With r²SCAN+U, we obtain for Tl2CuCl3F in Immm a mean Bader basin volume V_Bader of Tl of 30.9 Å3, a mean Bader basin volume V_Bader of Cu of 10.0 Å3, a mean Bader basin volume V_Bader of Cl of 27.8 Å3 and a mean Bader basin volume V_Bader of F of 13.7 Å3.
With r²SCAN+rVV10, we obtain for Fr3OAt in P63/mmc a mean Bader basin volume V_Bader of Fr of 43.6 Å3, a mean Bader basin volume V_Bader of O of 17.9 Å3 and a mean Bader basin volume V_Bader of At of 64.1 Å3.